DFT results

With r2SCAN+rVV10, we obtain for the band of the bend of SiH bonded to three Si (2 modes per cell) at the reacting site before the step O-H* + HfCl4 → O-HfCl3* + HCl on Si(100)-2×1 saturated with one OH and one H per dimer (OH groups aligned on one side of the row) (1.2 nm² cell) (remark: not checked against measurements) an infrared intensity I_⊥ (per cell, field perpendicular to the surface plane) of 0.9 km/mol.
Calculations on the band of the umbrella of CH3 bonded to Si (3 modes per cell) at the reacting site before the step O-SiMe3* + GaMe3 → O-GaMe2* + SiMe4 (earlier: SiMe3(NMe2) binds at O-H and loses NMe2 as HNMe2) on hydroxylated α-cristobalite SiO2(101) (single silanols, 4.9 OH/nm²) (1.6 nm² cell) with rev-vdW-DF2 (remark: not checked against measurements) yield an infrared intensity I_⊥ (per cell, field perpendicular to the surface plane) of 16 km/mol.
With r2SCAN+rVV10, we obtain for the band of the Si-N stretch of NH bonded to Ru and Si (one mode per cell) at the reacting site after the step N-H* + Ru(EtCp)(dmpd) → N-Ru(EtCp)* + Hdmpd (dmpd = 2,4-dimethylpentadienyl) on β-Si3N4(0001) surface terminated with 6.0 NH2 and 6.0 NH per nm² (1.5 nm² cell) (remark: not checked against measurements; the product may have lower forms) an infrared intensity I_⊥ (per cell, field perpendicular to the surface plane) of 44 km/mol.
Calculations on the band of the bend of OH bonded to Ga and In (mixed with the bend of OH bonded to two Zn; the 3rd highest in wavenumber of 4 such; one mode per cell) at the reacting site after the step O-H* + O-WF5* → (O)2WF4* + HF (earlier: WF6 binds at O-H and loses F as HF) on amorphous InGaZnO4 surface with 6.9 OH groups per nm² (1.2 nm² cell) with r2SCAN+rVV10 (remark: not checked against measurements; one small patch, and a learned potential made the glass; the product may have lower forms) yield an infrared intensity I_⊥ (per cell, field perpendicular to the surface plane) of 0.2 km/mol.